We ran r2SCAN+rVV10//rev-vdW-DF2 on the reaction HCOOH* → CHOH* + O* on Ru(0001) precovered with 1.3 dmpd per nm² (1.59 nm² cell, dmpd: 2,4-dimethylpentadienyl) (remark: the same calculation in rev-vdW-DF2 missed its lab check on clean surfaces' barriers; the clean surface's cell may differ in width) and found that its transition-state destabilization relative to the clean surface, both energies referenced to the gas (positive = less stable) is 0.18 eV.